Computed values

formula & space group & system & theory & remark & result \\
\hline
Zn2Hg2STe3 (010) & Cm & 4.3 Å film & HSE12 & - & IP 6.25 eV \\
FeSr2O3F & I4mm & Mg_Fe, 1 in 4 & HSE06 & - & calculated largest gap near EF 2.374 eV; calculated occupied-unoccupied gap 0.000 eV; net spin magnetic moment per cell 4 μB; maximum local spin moment 4.047 μB \\
hcp Ba & P63/mmc & (10-10) surface, 11.3 Å film & PBEsol & - & nearest-neighbor distance averaged over all atoms 4.243 Å; slab thickness between the outermost nuclei 8.411 Å; min. internuclear distance 4.221 Å \\
Hf4Ru3Ir & I4/mmm & (100) surface, 11.4 Å film & r2SCAN+rVV10 & - & DOS within ~0.2 eV of EF 0.483 states/eV per atom \\
Pd8Pt3Mg2 (010) & P-1 & 11.8 Å film & PBEsol & - & calculated band gap 0.00 eV \\
CoIrTa (10-10) & P6_3/mmc & 14.6 Å film & vdW-DF-cx & - & vacuum work function 3.97 eV \\
SnIn2Ag12Au & P4mm & Au_i[0], 32-atom cell & r²SCAN & - & maximum host-atom displacement Δr_max 1.084 Å \\
Co4Ir5 (100) & I4/mmm & 7.8 Å film & PBEsol & not the ground state & DOS within ~0.2 eV of EF 1.492 states/eV per atom; spin polarization near the Fermi level -6.65 %; maximum local spin moment 1.841 μB \\
Ta2SnTe6 & C2/m & - & BEEF-vdW & - & volume per atom 30.9 Å^3/atom \\
SrLi4As2 & R-3m & S_As, 1 in 14 & BLYP+D3 & doubtful: it includes the strain energy of another functional's geometry & ΔE_sub -0.87 eV \\
Al2Zn2Y & I4/mmm & - & PBEsol & - & E_f -0.43 eV atom⁻¹ \\
cotunnite-type MnF2 & Pnma & neutral Mn vacancy, 24-atom cell & HSE06 & not the ground state & calculated occupied-unoccupied gap 1.754 eV; net spin magnetic moment per cell 33 μB; maximum local spin moment 4.665 μB \\